r2SCAN+rVV10 run on Ta dopant on the Al sublattice at the (10-10)-plane 180° domain wall in wurtzite AlN, IDB* zigzag wall, q = +2, 93 Å² of wall per defect, wall kept planar as it moves (remark: not checked against measurements) finished: barrier to domain-wall motion in the defect-free reference, same wall area = 3.109 eV
PBEsol on r2SCAN+rVV10 geometries run on Si dopant on the Al sublattice at the (21-30)-plane 180° domain wall in wurtzite AlN, IDB* inversion domain boundary, kinks every 2½ unit cells, wall step by motion of these kinks, defect charge +1, 1 defect per 123 Å² of wall (remark: not checked against measurements) finished: barrier to domain-wall motion in the defect-free reference, same wall area = 1.397 eV
r2SCAN+rVV10 run on Ca dopant on the Al sublattice at the (10-10)-plane 180° domain wall in wurtzite AlN, IDB* zigzag wall, q = -1, 93 Å² of wall per defect, wall kept planar as it moves (remark: not checked against measurements) finished: barrier to domain-wall motion in the defect-free reference, same wall area = 3.109 eV
r2SCAN+rVV10 run on polar orthorhombic Pca2₁ HfO2 with Al on an Hf site paired with a vacant O site at the 180° domain wall on (010), with the tetragonal pattern reversed and the polar layers in register, which is locally Pbca, charge +1, defect at (0, 0, 0) and (0.25, -0.25, 0.25) of the non-polar parent's cell, 3-fold O site, one defect per 53 Å² of wall, wall moving with oxygen staying in its cation tetrahedron (remark: not checked against measurements) finished: barrier to domain-wall motion in the defect-free reference, same wall area = 2.124 eV
r2SCAN+rVV10 run on 180° domain wall on (21-30) in wurtzite-type AlN containing a N vacancy, IDB* inversion domain boundary, kinks every 2½ unit cells, wall step by motion of these kinks, defect charge +3, 1 defect per 82 Å² of wall (remark: not checked against measurements) finished: barrier to domain-wall motion in the defect-free reference, same wall area = 1.025 eV
r2SCAN on r2SCAN+rVV10 geometries run on vacancy of oxygen at the 180-degree domain wall on (010) in polar orthorhombic (Pca21) Hf0.5Zr0.5O2, wall propagation with each O staying in its own cation tetrahedron, tetragonal mode unflipped, zero polar-layer shift, (001)-layered cations, defect charge +2, 3-fold O site at (0.25, 0.75, 0.25) of the nonpolar prototype cell, areal defect density 1/(53 Å²) (remark: not checked against measurements) finished: barrier to domain-wall motion in the defect-free reference, same wall area = 0.158 eV
HSE06 on r2SCAN+rVV10 geometries run on O in place of N at the 180° domain wall on (10-10) in wurtzite AlN, the zigzag inversion boundary IDB*, at +2% biaxial strain across the polar axis, charge +1, one defect per 93 Å² of wall, wall moving held flat (remark: not checked against measurements) finished: barrier to domain-wall motion in the defect-free reference, same wall area = 2.491 eV
LDA on r2SCAN+rVV10 geometries run on substitutional Mg on the Al site with a paired N vacancy at the 180° domain boundary on the (10-10) plane in wurtzite AlN, zigzag IDB*, defect charge +2 e, positions (0.333, 0.667, 0) and (-0.333, 0.333, 0) in fractions of the non-polar parent unit cell, 1 defect/93 Å² of domain wall, wall constrained to stay flat while moving (remark: not checked against measurements) finished: barrier to domain-wall motion in the defect-free reference, same wall area = 2.976 eV
LDA on r2SCAN+rVV10 geometries run on Y in place of Hf paired with a vacancy of O at the 180° domain wall on (110) in polar orthorhombic (Pca21) Hf0.5Zr0.5O2, with the tetragonal pattern reversed and the polar layers in register, cations ordered in planes that alternate along c, charge +1, defect at (0, 0, 0) and (0.25, -0.25, -0.25) of the non-polar parent's cell, 3-fold O site, one defect per 74 Å² of wall, wall moving with oxygen crossing the cation plane (remark: not checked against measurements; depends on the cell's width) finished: barrier to domain-wall motion in the defect-free reference, same wall area = 0.257 eV
r2SCAN+rVV10 run on a vacancy of O at the 180° domain wall on (010) in polar orthorhombic (Pca21) HfO2, with the tetragonal pattern reversed and the polar layers in register, which is locally Pbca, at +1% biaxial strain across the polar axis, charge +2, defect at (0.25, 0.25, 0.25) of the non-polar parent's cell, 4-fold O site, one defect per 53 Å² of wall, wall moving with oxygen crossing the cation plane (remark: not checked against measurements) finished: barrier to domain-wall motion in the defect-free reference, same wall area = 0.860 eV
r2SCAN+rVV10 run on O–H⁺ bonded proton at the (100)-plane 180° domain wall in Pca2₁ orthorhombic HfO2, tetragonal mode preserved across the wall, polar layers in registry, charge state +1, defect at (0.25, 0.25, 0.25) in the nonpolar parent cell, 4-fold coordinated O site, one defect per 51 Å² of wall, wall motion with O remaining inside its cation tetrahedron (remark: not checked against measurements; depends on the cell's width) finished: barrier to domain-wall motion in the defect-free reference, same wall area = 0.308 eV
r2SCAN+rVV10 run on N(O) substitutional point defect at the 180° domain wall with (010) wall plane in FE orthorhombic Pca2_1 HfO2, tetragonal mode preserved across the wall, polar layers in registry, charge state -1, defect at (0.25, 0.75, 0.25) in the nonpolar parent cell, 3-fold coordinated O site, one defect per 106 Å² of wall, wall motion with O remaining inside its cation tetrahedron (remark: not checked against measurements) finished: barrier to domain-wall motion in the defect-free reference, same wall area = 0.523 eV
PBEsol on r2SCAN+rVV10 geometries run on Zr dopant on the Al sublattice at the (10-10)-plane 180° domain wall in wurtzite AlN, IDB* zigzag wall, q = +1, 93 Å² of wall per defect, wall kept planar as it moves (remark: not checked against measurements) finished: barrier to domain-wall motion in the defect-free reference, same wall area = 2.868 eV
r2SCAN on r2SCAN+rVV10 geometries run on Ga dopant on the Zn sublattice at the (10-10)-plane 180° domain wall in wurtzite ZnO, IDB* zigzag wall, q = +1, 101 Å² of wall per defect, wall kept planar as it moves (remark: not checked against measurements) finished: barrier to domain-wall motion in the defect-free reference, same wall area = 1.477 eV
r2SCAN+rVV10 run on Sc(Zr) substitutional point defect at the 180° domain wall with (010) wall plane in FE orthorhombic Pca2_1 ZrO2, same tetragonal distortion in both domains, no polar-layer offset, q = -1, defect at nonpolar parent coordinates (0, 0, 0), 54 Å² of DW per defect, DW motion without O leaving its cation tetrahedron (remark: not checked against measurements) finished: barrier to domain-wall motion in the defect-free reference, same wall area = 0.096 eV
r2SCAN+rVV10 run on F in place of O at the 180° domain wall on (100) in tetragonal PbTiO3, with a and b clamped to SrTiO3, charge +1, defect at (0, 0.5, 0.5) of the non-polar parent's cell, one defect per 65 Å² of wall, wall moving held flat (remark: not checked against measurements) finished: barrier to domain-wall motion in the defect-free reference, same wall area = 0.317 eV